Computed values

Q: What does SG4 give for Li2H6SO3 [Amm2]?
A: The effective mass of electrons is 0.44 mₑ.

Task: estimate the MS-PBEl result for Cu2HgSiSSe3 [Cm].
Answer: effective mass of electrons 0.08 mₑ

Q: What does rVV10 give for Ge2STe [Pmc21] (remark: doubtful)?
A: The effective mass of electrons is 0.22 mₑ.

Task: estimate the vdW-DF-cx result for InGaWO6 [P-42_1m].
Answer: effective mass of electrons 0.59 mₑ

Q: What does MS-PBEl give for KAg3ZrSe3S [R3m]?
A: The effective mass of electrons is 0.29 mₑ.

Task: estimate the TM result for CsRb2Ag3AsP [R3m].
Answer: effective mass of electrons 0.28 mₑ

Task: estimate the r2SCAN result for AgAs2 [P2_1/c].
Answer: effective mass of electrons 0.20 mₑ

Q: What does TASK give for a sheet of Sn2Pt2SSe7 [Cm] (layer count 1) (remark: doubtful: the result may have an error that comes from the set-up or the analysis)?
A: The effective mass of electrons is 0.86 mₑ.

Q: What does PBEsol give for In2GaP2As [Cm]?
A: The effective mass of electrons is 0.04 mₑ.

Task: estimate the r2SCAN result for Ba2As5P [Cm].
Answer: effective mass of electrons 0.38 mₑ

Q: What does vdW-DF-C09 give for CaOCl [C2/m] (remark: doubtful)?
A: The effective mass of electrons is 1.33 mₑ.

Q: What does vdW-DF-cx give for magnesium telluride (MgTe) [Fm-3m] (remark: doubtful)?
A: The effective mass of electrons is 0.22 mₑ.

Task: estimate the PBEsol result for RbGaF3 [P-1].
Answer: effective mass of electrons 0.99 mₑ

Task: estimate the HISS result for a sheet of MgPbBr4 [P2/m] (1 layer).
Answer: effective mass of electrons 0.38 mₑ

Task: estimate the LDA result for AlGa3Te10 [P1].
Answer: effective mass of electrons 0.47 mₑ

Q: What does rev-vdW-DF2 give for SnGe4Te5 [Cm] (remark: doubtful)?
A: The effective mass of electrons is 0.08 mₑ.